DFT results

[r2SCAN] α-zinc pyrophosphate (C2/c, #15): hole effective mass m_h* at 13° to the [101̄] axis = 1.1 m0, b-axis hole mass m_h,b = 2.1 m0, hole effective mass m_h* at 27° to the [101] axis = 9.5 m0
[r²SCAN+U] Ba₃Ta₄MoO₁₅ (P4/mbm, #127): O 2p electron count per atom (filled states) = 5.0, mean energy of the filled oxygen 2p states measured from the Fermi level = -4.58 eV
[r2SCAN] Ba3Rh2IrO9 (R-3m): ⟨V_Bader⟩(Ba) = 22.3 Å^3, ⟨V_Bader⟩(Rh) = 10.5 Å^3, ⟨V_Bader⟩(Ir) = 11.3 Å^3, ⟨V_Bader⟩(O) = 12.2 Å^3
[r2SCAN] LaRh₃P (I4mm, #107): ΔE_f = -0.98 eV atom⁻¹
[r2SCAN] MnFe₃ (Fm3̄m, #225): calculated band gap = 0.00 eV
[r²SCAN+U] BaYbFe₄O₇ (P2₁, #4): Ba 5p electron count per atom (filled states) = 5.9, occupied Ba 5p band center relative to the valence band maximum = -12.75 eV, Yb 5d electron count per atom (filled states) = 1.2, occupied Yb 5d band center relative to the valence band maximum = -4.54 eV, Yb 4f electron count per atom (filled states) = 13.2, occupied Yb 4f band center relative to the valence band maximum = -1.67 eV
[r²SCAN shifted to the HSE06 gap] KTl2MgF5 (Immm): direct absorption onset at α = 1 μm⁻¹ = 4.67 eV, calculated absorption threshold measured from the band-gap energy = 0.24 eV, direct absorption onset at α = 10 μm⁻¹ = 4.72 eV, direct-transition absorption coefficient α(589 nm) = 0.00 per μm, η_max of an ideal 0.5 μm thick solar cell (direct transitions only) = 0.0 %
[r2SCAN] Ti₂VPtC (P4/mmm, #123): V spin moment magnitude (with SOC) = 0.97 μB
[HSE06] SrFe3(PO4)3 (Imma): calculated band gap = 1.41 eV
[r2SCAN] Y₂Ir₃Cu (R3̄m, #166): density of states at the Fermi energy = 0.70 per eV per atom
[r2SCAN] BaAlNbO₅ (C2/c, #15) (remark: elastically unstable): C44 = -15.2 GPa, C55 = 94.9 GPa, C66 = 58.6 GPa, C15 = 65.7 GPa, C25 = 12.2 GPa, C35 = -22.8 GPa
[r2SCAN] TaZn₁₂ (I4/mmm, #139): N(E_F) with SOC = 0.20 per eV per atom, SOC-corrected cohesive energy = 1.91 eV atom⁻¹